{"formula": "hydroxylated (001) surface of anatase TiO2, bearing 4.7 terminal OH groups per square nanometre", "case": "reaction O-TiCl3* + H2O → O-TiCl2(OH)* + HCl (co-reactant's ligand exchange; following O-H* + TiCl4 → O-TiCl3* + HCl; the grafted Ti is bonded to one O and one OH of the surface), 1.28 nm² supercell", "xc": "HSE06-D3(BJ)//r2SCAN+rVV10", "remark": "r2SCAN+rVV10 missed its lab check on barriers; a higher saddle may lie on the way; the barrier may be largely the molecule's release from another site", "activation energy from the adsorbed state [eV]": 0.91, "transition state energy with respect to the isolated reactants [eV]": -0.02}
{"formula": "aqueous reaction SiF3-N(SiH3)2 + HF2⁻ (Si–N scission, SiN_x cluster model)", "case": "3 additional explicit water molecules, 1 M etchant, associative mechanism", "xc": "DLPNO-CCSD(T)/CBS//B3LYP-D4 plus ωB97M-V/SMD solvation", "remark": "this method missed its lab check; ωB97M-V's Si-N barriers are far below those from measured etch rates", "Gibbs free energy of activation ΔG‡ at 25 °C for the greatest climb from the reactants or any previously reached minimum [kJ mol⁻¹]": 32.6, "log10(k_Eyring/s⁻¹) per bond at 25 °C with 1 mol/L etchant": 7.1}
{"formula": "a free-standing (011) film of 8 cation layers cut from polar orthorhombic (Pca21) HfO2", "case": "polar axis c, at -1.5% biaxial strain, bare, faces named by its polarization as cut", "xc": "PBEsol on r2SCAN+rVV10 geometries", "remark": "not checked against measurements; the film left that phase as it relaxed, and what it became depends on the search", "surface excess energy per unit area, averaged over both sides and referenced to the equally strained crystal [J/m^2]": 1.312, "E_rel (ref. bulk m-phase, P21/c, at zero strain) [meV per cation]": 447.5, "difference in vacuum energy level, positively poled face minus negatively poled face [eV]": 0.00}
{"formula": "hydroxylated alpha-phase Al2O3 (0001) with 15.3 × 10¹⁴ bridging OH groups per cm²", "case": "surface O atom (bonded to 2 Al, and to Hf of the adsorbate; accepting an H bond from O; level with the adsorbate-free surface's top heavy atom) beside the adsorbed product of the step O-H* + HfI4 → O-HfI3* + HI, at a coverage of 0.73/nm²", "xc": "HSE06 ΔSCF on r2SCAN+rVV10 geometries", "remark": "its lab check passed, but had no case like this; the product may have lower forms", "EB(O 1s) (adsorbate-free surface E_vac = 0, calibrated to one experimental line) [eV]": 534.07, "XPS chemical shift of O 1s from the substrate component [eV]": -0.08}
{"formula": "decomposition of surface-bound MoCl5 to surface-bound MoCl4 and Cl on Mo(110) with 3.6 coadsorbed CH3 per nm²", "case": "supercell area of 1.12 nm²", "xc": "RPBE//rev-vdW-DF2", "remark": "the saddle has no imaginary mode on a rigid slab; the layer rearranges into a higher form than its reference, and a lower one may exist; the clean surface's value is doubtful", "ΔΔE_TS (covered − clean, each vs. gas phase) [eV]": 0.53}
{"formula": "fluorine-terminated bixbyite-type In2O3(111) with a F surface density of 3.4 nm⁻²", "case": "reaction In* + F* + HI(g) → InI* + HF(g) at a top In atom (originally bonded to 3 O and 3 F), 1.78 nm² supercell", "xc": "HSE06-D3(BJ)//r2SCAN+rVV10", "remark": "not checked against measurements", "reaction energy of the ligand's uptake [eV]": -0.97}
{"formula": "α-cristobalite SiO2(101) with single silanols (one OH per surface Si) at 4.9 per nm²", "case": "reaction O-TaCl4* + BEt3 → O-TaEtCl3* + BEt2Cl (ligand swap with a co-reactant; following O-H* + TaCl5 → O-TaCl4* + HCl; the grafted Ta is bonded to one O and one OH of the surface), 1.63 nm² supercell", "xc": "HSE06-D3(BJ)//r2SCAN+rVV10", "remark": "not checked against measurements; a higher saddle may lie on the way", "activation energy from the adsorbed state [eV]": 1.13, "transition state energy with respect to the isolated reactants [eV]": 0.51, "reverse barrier height with respect to the products in their adsorbed state [eV]": 0.59, "overall barrier height, largest energy difference between any state and a later, higher one, counting desorption [eV]": 1.13}
{"formula": "one Cr atom on free-standing monolayer 1H-WSe2 with one W vacancy", "xc": "r2SCAN+rVV10", "remark": "this method missed its lab check", "Eb at the lowest-energy site, relative to the free atom (positive = bound) [eV]": 8.71, "formation energy at the most stable site, referenced to bulk Cr [eV]": -4.96, "energy relative to an adatom on the pristine sheet at its deepest site [eV]": -7.82}
{"formula": "gas-phase dissociative electron attachment e⁻ + SbH2(tBu) → SbH2⁻ + tBu", "xc": "CCSD(T)//ωB97X-D3(BJ)", "remark": "not checked against measurements", "0 K thermochemical threshold energy [eV]": 0.76}
{"formula": "isolated neutral Al–Se atom pair", "case": "collision: head-on, energy: CM frame, electronic state: lowest found", "xc": "scalar-relativistic PBE0", "remark": "not checked against measurements", "r_min(E = 1000 eV) [Å]": 0.4812, "r_min(E = 3000 eV) [Å]": 0.3172}
{"formula": "Ni", "sg": "Fm-3m", "case": "Cl migration by the interstitial mechanism, ferromagnetic, under 1 bar each of HCl and H2, as if the solution stayed dilute and no compound formed", "xc": "PBEsol + harmonic transition-state theory on rescaled RPBE geometries and vibrations", "remark": "not checked against measurements", "log10 permeability in atoms/(m·s) at 100 °C": -63.0, "log10 permeability in atoms/(m·s) at 400 °C": -27.3, "log10 permeability in atoms/(m·s) at 800 °C": -10.6}
{"formula": "gas-phase reaction Sn(CF3)Cl3 → Sn(CF3)Cl2 + Cl", "xc": "ωB97M-V//PBE0-D3(BJ)", "bond strength as the dissociation enthalpy at T = 298 K [kJ mol⁻¹]": 355.9, "reaction free energy at 298 K and 1 bar [kJ mol⁻¹]": 312, "reaction free energy at 500 K and 1 bar [kJ mol⁻¹]": 281, "reaction free energy at 700 K and 1 bar [kJ mol⁻¹]": 251}